compound & space group & system & functional & remark & result \\
\hline
a-GaZnO (Ga:Zn = 2:1) & - & O atom (bonded to 2 Ga; to 3 Ga without the defect; 2.19 Å from the defect) at interstitial H (charge -1; as a hydroxyl; nearest metals Ga at 2.4 Å, Ga at 2.6 Å, Ga at 2.9 Å, Zn at 3.0 Å and Ga at 3.1 Å) & DFT-r2SCAN & not checked against measurements; a learned potential made the glass; metals trap two of the electrons; without the cell's charged background, about 0.2 eV higher per unit of positive charge; with the core hole its sign may differ & initial-state O 1s binding-energy shift (relative to its element's mean in the defect-free film) -0.62 eV; initial-state O 1s binding-energy shift (relative to the same atom without the defect) -1.44 eV \\
SiF3-SiH(SiH3)2 in an aqueous medium & - & initial state, bond at the dash not yet attacked & ωB97M-V/SMD//B3LYP-D4 & - & Si-Si Wiberg bond order (bond to the leaving group) 0.93; intrinsic atomic orbital charge on the central Si 1.71 e; intrinsic atomic orbital charge on the leaving Si -0.08 e; HOMO energy -10.146 eV; LUMO energy (may be a diffuse state) 0.851 eV \\
polar orthorhombic HfO2 & Pca21 & Sr(Hf)–Ta(Hf) center, charge 0, spin 1/2, about C1 symmetry, nucleus: O with 1 O at 2.08 Å, 2 Hf at 2.08 Å and 1 Sr at 2.32 Å, with the most spin & DFT-HSE06 & this charge is never the stable one; the electron may be partly the host's own & isotropic ¹⁷O hyperfine coupling a -54.8 MHz; axial ¹⁷O hyperfine coupling b (A∥ = a + 2b) -97.0 MHz; quadrupole coupling eQVzz/h of ¹⁷O -10.0 MHz; field-gradient asymmetry η 0.39; net spin on the atom (in its Voronoi cell) 0.598 electrons; net s spin on the atom (in its PAW sphere) 0.011 electrons \\
the reaction SiHI* → SiH* + I* on Co/Si-terminated CoSi2(110) & - & - & r²SCAN+rVV10//rev-vdW-DF2 & not checked against measurements & reaction energy (each species adsorbed separately) -0.94 eV \\
MoF5/SiH3CH3 thermal ALD process for MoSi2 on Si-terminated hexagonal MoSi2(10-11) & - & doses: 10 Pa for 2 s then 100 Pa for 10 s, with 5 s purges & a mean-field microkinetic model on rev-vdW-DF2 (worse than guessing on published processes) & this model missed its lab check; saturation is unsure, as dense layers rebuild the surface; self-limited growth, off the film's composition, with solid C favoured; the amount may depend on the film's assumed reach & net Mo growth per cycle (300 °C) 2.2 atoms/nm²; net Si growth per cycle (300 °C) 0.84 atoms/nm²; net Mo growth per cycle (400 °C) 6.3 atoms/nm²; net Si growth per cycle (400 °C) 4.7 atoms/nm² \\
(101) surface of α-cristobalite SiO2 with 4.9 Q³ silanols/nm² & - & band of the O-H stretch of weakly hydrogen-bonded OH bonded to Si (the lower in wavenumber of 2 such; one mode per cell) at the reacting site before the step O-HfI3* + H2O → O-HfI2(OH)* + HI (earlier: HfI4 binds at O-H and loses I as HI), computational cell 1.6 nm² in area & r²SCAN+rVV10 & - & mean length of the stretching bonds 0.966 Å; Cartesian force constant between the bond's two atoms (along the bond) 47.2 eV/Å²; hydrogen-bond length from H to I 2.76 Å \\
C vacancy with added 4 H near the interface of SiO2 on the polar faces of 4H-SiC & - & 3.8 Å deep in 4H-SiC, interface 1, Si-face (0001) 4H-SiC/SiO2 & HISS & one site in one model; not checked against measurements & passivation reaction energy (negative if exothermic) exchanging atoms with H2 molecules (Fermi level at mid-gap of 4H-SiC) -0.88 eV \\
the aqueous cleavage of the Si-H bond of Si(OH)3-H by HF2⁻ with NH4⁺ & - & 3 further explicit waters, etchant at 1 mol/L, its parts already together, associative path & ωB97M-V/C-PCM//B3LYP-D4 & this method missed its lab check & Gibbs energy of the reactant complex relative to the separated reactants (25 °C) 6.2 kJ/mol; Gibbs energy of the first transition state relative to the separated reactants (Si-F forms, 25 °C) 52.3 kJ/mol; Gibbs energy of the intermediate relative to the separated reactants (adduct, 25 °C) 25.8 kJ/mol; Gibbs energy of the second transition state relative to the separated reactants (Si-H breaks and H transfer, 25 °C) 60.9 kJ/mol; Gibbs energy of the product complex relative to the separated reactants (25 °C) -86.1 kJ/mol \\
a 4-layer stack of GaSe in AbbA CaaC AbbA BaaB stacking & - & sites lettered from the bottom, anions in capitals & optB86b-vdW & not checked against measurements; sensitive to the choice of valence shells & spacing between the facing atomic planes of layers 1 and 2 (from the bottom) 3.212 Å; spacing between the facing atomic planes of layers 2 and 3 (from the bottom) 3.209 Å; spacing between the facing atomic planes of layers 3 and 4 (from the bottom) 3.245 Å \\
rutile (TiO2) & - & Ni(Ti) center, net spin moment: 1 μB for charge +1, 0 μB for charge 0 & DD-r²SCAN + one-dimensional multiphonon theory with HSE06 coupling & one charge is never the lowest (negative U); the spin is unsure; the same atoms are lower as another defect; depends on the cell's size; the host also self-traps holes; from an extrapolated curve; such values missed their lab check badly, and real capture can be far faster & direct multiphonon capture cross-section at 300 K (hole capture at charge 0) 2.6e-15 cm² \\
HfZrO4 (hafnium zirconium oxide) & Pc & C(O)–La(Hf) center, polar orthorhombic phase, Hf and Zr in alternate (001) planes, charge 0, spin 1/2, on the O site with 2 Hf and 2 Zr at a mean 2.19 Å, about C1 symmetry, nucleus: Hf with 6 O at 2.00 to 2.30 Å and 1 C at 2.17 Å, 2.17 Å from the atom with the most spin & r²SCAN on HSE06 geometries & this charge is never the stable one & net spin on the atom (in its Voronoi cell) 0.019 electrons \\
reaction Ti(CH3CH(CH3)O)* + H* → Ti* + CH3CH(CH3)OH* on Si/Ti-terminated C54-TiSi2(131) (axes a < b < c) & - & - & harmonic transition-state theory on RPBE//rev-vdW-DF2 & the saddle is only one stage's, and another may be higher; DFT didn't follow the whole path & log10 of the forward rate constant in s⁻¹ (200 °C, per site at unit coverages) -8.4; log10 of the forward rate constant in s⁻¹ (300 °C, per site at unit coverages) -4.6; log10 of the forward rate constant in s⁻¹ (400 °C, per site at unit coverages) -1.8; log10 of the backward rate constant in s⁻¹ (300 °C, per site at unit coverages) 5.9 \\
zinc-blende GaAs & F-43m & S on As's site next to interstitial H, charge 0, C3v symmetry, local vibrational mode: the 3rd highest of 4, 2-fold degenerate & DFT-r2SCAN & may lie within the host's longitudinal optical band & share of the mode's kinetic energy (on the defect's S) 0.46; share of the mode's kinetic energy (on a Ga 1.61 Å from the defect's H) 0.09; share of the mode's kinetic energy (on a nearby As, the highest in share of 3 such) 0.05; share of the mode's kinetic energy (on a nearby As, the 2nd highest in share of 3 such) 0.05; share of the mode's kinetic energy (on a nearby As, the 3rd highest in share of 3 such) 0.04; share of the mode's kinetic energy (on a Ga 2.39 Å from the defect's S, the highest in share of 3 such) 0.04 \\
SiH3N(CH3)2(ads) → SiH2N(CH3)2(ads) + H(ads) on TaSi2(10-12) (Si termination, Br precoverage 7.9 nm⁻²) & - & slab area 1.53 × 10⁻¹⁴ cm² per cell & RPBE//rev-vdW-DF2 & the layer has a lower arrangement that the search missed; the surface itself rearranges; the layer rearranges into a higher form than its reference, and a lower one may exist; may include a further rebuilding of the surface & energy of the transition state relative to the gas-phase reactant 2.44 eV \\
4-atom Nb cluster on the bare GaN(10-10) surface & - & most stable cluster geometry obtained, surface reaction not included & DFT-PBEsol & the same calculation in r2SCAN+rVV10 missed its lab check; the flat form isn't level & energy per atom relative to the bulk metal 1.68 eV \\
a single Zr adatom at a close-packed step of Rh(100) & - & - & transition-state theory on r²SCAN+rVV10 with PBEsol's prefactor & this method missed its lab check on barriers; the program warned about an electronic state; the slab's magnetism may be an artefact; the prefactor is assumed, and may be tenfold off & rate per path of descending the step by exchange (25 °C) 0.0028 s⁻¹; rate per path of descending the step by exchange (100 °C) 2.7 s⁻¹; rate per path of descending the step by exchange (250 °C) 6900 s⁻¹; rate per path of descending the step by exchange (400 °C) 540000 s⁻¹ \\
Ir(111) with no preadsorbed species & - & band of the Mo-Cl stretch of Cl bonded to Mo (one mode per cell) at the reacting site after the step MoO2Cl2 → MoOCl2* + O*, computational cell 1.0 nm² in area & r²SCAN+rVV10 & such values missed their lab check in r2SCAN+rVV10; the product may have lower forms & harmonic wavenumber 409 cm-1 \\
a-Al2O3/a-SiO2 stack & - & Si atom (bonded to 3 O at 1.63 to 1.65 Å and 1 Si at 2.50 Å; 1.2 Å from the defect's centre; 3.8 Å into the amorphous SiO2 from the interface) at an O vacancy (charge 0; 2.9 Å into the amorphous SiO2 from the interface) in a stack & HSE06 ΔSCF & atoms' shifts narrowly missed their lab check; one small model of the interface; the frozen core made Si's shifts 12% too large in test molecules & core-level Si 2p binding-energy shift (relative to the mean line inside the amorphous SiO2 without the defect) -0.57 eV \\
Si-I & - & Ga(Si)–Li(i) center, charge 0, C3v symmetry, atom: the defect's Li, with 1 Ga and 9 Si as neighbours & DFT-r2SCAN & - & single-atom (Einstein) wavenumber (stiffest axis, with all other atoms held) 416 cm-1; single-atom (Einstein) wavenumber (middle axis, with all other atoms held) 379 cm-1; single-atom (Einstein) wavenumber (softest axis, with all other atoms held) 378 cm-1; single-atom (Einstein) wavenumber (stiffest axis, with all other atoms held, 64-site cell, one k-point) 417 cm-1 \\
hydroxylated wurtzite ZnO(10-10), with 3.0 terminal OH, 3.0 bridging OH and 3.0 H2O per nm² & - & C atom (in C3H9Si; bonded to 3 H and Si; one of 3 alike) of reacted SiMe3Cl (split into C3H10OSi (with OH from the slab, with no bond to the surface) and Cl (on Zn)), coverage 0.75 per nm² & HSE06 ΔSCF on r²SCAN+rVV10 geometries & its lab check passed, but had no case like this; other products may be lower & core-level C 1s binding energy (from the vacuum level of the adsorbate-free surface, calibrated to one measured line) 288.96 eV \\
noncentrosymmetric orthorhombic Pca2₁ polymorph of ZrO2 & - & (101)-oriented film at -2% biaxial strain, lowest unconstrained polarization-switching path found for 32 formula units & r²SCAN+rVV10 & not checked against measurements & switching barrier 40.0 meV per formula unit \\
OH_ads → H_ads + O_ads on Ti5Si3(0001), Si/Ti-terminated & - & - & harmonic transition-state theory on RPBE//rev-vdW-DF2 & the program warned about an electronic state & log10 of the forward rate constant in s⁻¹ (200 °C) 8.6; log10 of the forward rate constant in s⁻¹ (300 °C) 9.4; log10 of the forward rate constant in s⁻¹ (400 °C) 9.9 \\
cubic Ta & Im-3m & Zr randomly substituted for Ta, defect-to-lattice-site ratio 3.0:100 & DFT-PBEsol & - & typical distance from Zr to the nearest Zr 4.73 Å; typical distance from Zr to the nearest Ta 2.88 Å; typical distance from Ta to the nearest Ta 2.82 Å \\
a-InGaO (In:Ga = 1:1) & - & O atom (bonded to 2 In and 1 Ga; to 3 In and 1 Ga without the defect; 2.53 Å from the defect) at an O vacancy holding one H (charge +1; as H on metal; the missing O was bonded to 3 In and 1 Ga; nearest metals In at 2.5 Å, In at 2.5 Å, In at 2.7 Å, Ga at 2.7 Å and In at 3.0 Å) & DFT-r2SCAN & such values missed their lab check; a learned potential made the glass; includes a lasting rearrangement of the glass & quadrupole coupling C_Q of ¹⁷O 3.61 MHz; field-gradient asymmetry η 0.29 \\